According to LAK on r2SCAN geometries, an H atom (neighbours Zn at 1.60 Å (which has 3 O); nearest O at 2.71 and 2.73 Å) at interstitial H (charge -1; as H on metal; nearest metals Zn at 1.6 Å, Zn at 2.6 Å, Ga at 2.7 Å, Zn at 3.1 Å and In at 3.1 Å) in amorphous InGaZnO4 of low density (5.24 g/cm³) (remark: such values missed their lab check, which had only other elements; a learned potential made the glass; usually not the lowest form at this charge) has a quadrupole coupling C_Q of ²H of 0.058 MHz and a field-gradient asymmetry η of 0.04.